DFT results

tetragonal UPS [P4/nmm, No. 129], V_P^{×} defect, 24-atom host supercell, chemical potentials taken from the elemental phases by MACE-MPA-0 (machine-learned potential) → defect formation energy 1.62 eV
monoclinic AlIn2Sc3N6 [P2/m, No. 10], V_N^{×} defect (next to 2 In and 4 Sc), 24-atom host supercell, chemical potentials taken from the elemental phases by hybrid DFT (HSE06) (remark: doubtful: it includes the strain energy of another functional's geometry) → defect formation energy 2.92 eV
tetragonal Sn4Au3AgLa2 [P-4m2, No. 115], V_Au^{×} defect (4-fold site), 30-atom host supercell, chemical potentials taken from the elemental phases by optPBE-vdW (remark: doubtful: it includes the strain energy of another functional's geometry) → defect formation energy 0.74 eV
orthorhombic InGeI3 [Cmcm, No. 63], V_In^{×} defect, 30-atom host supercell, chemical potentials taken from the elemental phases by AM05 (remark: doubtful: it includes the strain energy of another functional's geometry) → defect formation energy 1.11 eV